We ran HSE06 on r2SCAN geometries on an O atom (bonded to 3 Ga; 3.76 Å from the defect) at an O vacancy (charge 0; the missing O was bonded to 4 Ga; nearest metals Ga at 1.9 Å, Ga at 1.9 Å, Ga at 2.4 Å, Ga at 2.8 Å and Ga at 3.1 Å) in amorphous ternary oxide containing indium and gallium in a mole ratio of 1 to 5 (remark: such values missed their lab check; a learned potential made the glass; includes a lasting rearrangement of the glass) and found that its C_Q (e²qQ/h) of ¹⁷O is 4.60 MHz.
When an O atom (bonded to 1 In and 3 Zn; 2.84 Å from the defect) at interstitial H (charge -1; as a hydroxyl; nearest metals Zn at 2.5 Å, Zn at 2.6 Å, Zn at 2.6 Å, Zn at 2.7 Å and In at 2.7 Å) in amorphous ternary oxide containing indium and zinc in a mole ratio of 1 to 5 is calculated with DFT (r2SCAN) (remark: such values missed their lab check; a learned potential made the glass; it may ionize in a larger cell; metals trap two of the electrons, and in HSE06 such forms are almost never as stable as charge +1; includes a lasting rearrangement of the glass), the C_Q (e²qQ/h) of ¹⁷O is 2.57 MHz and the η (EFG) is 0.76.